DFT results

Calculations on the point defect Zn(Al) in L12 titanium trialuminide (No. 221) (1 out of 24) with DFT-LDA yield an electronic density of states near the Fermi level (within about 0.4 eV) of 0.536 states/eV per atom. With WC, we obtain for a neutral Ga vacancy (site 4 of 5) in Sr2MgGa7 (P-4m2) (30-atom cell, from the pure elements) (remark: doubtful: it includes the strain energy of another functional's geometry) an energy of formation of 1.08 eV. With DFT (r2SCAN), we obtain for the point defect Rh(Co) (12-fold site) in AsCo5Cr (No. 123) (1 out of 20) (remark: doubtful) a substitution energy E_sub of -0.37 eV. Calculations on the point defect Cr(Ge) in GeHf2 (No. 140) (1 out of 8) with DFT (r2SCAN) yield an electronic density of states near the Fermi level (within about 0.4 eV) of 0.555 states/eV per atom, a spin polarization around the Fermi energy of 9.10 %, a total spin moment per cell of 4.706 Bohr magnetons and a largest local magnetic moment (spin contribution) of 3.330 Bohr magnetons. With vdW-DF3-opt2, we obtain for the (100) facet of AlMgPt2 (No. 139) (4.1 Å thick film) (remark: doubtful) an electron work function of 4.34 eV. Calculations on the point defect Cr(Ta) in 1T-tantalum disulphide (Cr doping level: 11.1%) with rVV10 yield an electronic density of states near the Fermi level (within about 0.4 eV) of 0.451 states/eV per atom, a spin polarization around the Fermi energy of -6.40 %, a total spin moment per cell of 2.239 Bohr magnetons and a largest local magnetic moment (spin contribution) of 2.319 Bohr magnetons. With DFT (r2SCAN), we obtain for the (101) facet of CoCu8 (No. 139) (9.7 Å thick film) an electronic density of states near the Fermi level (within about 0.2 eV) of 0.376 states/eV per atom, a spin polarization around the Fermi energy of -13.55 % and a largest local magnetic moment (spin contribution) of 1.950 Bohr magnetons. Calculations on the (0001) facet of OSn2Ti6 (No. 164) (14.2 Å thick film) with SOGGA (remark: doubtful: it includes the strain energy of another functional's geometry) yield a surface energy γ of 2.09 J m⁻².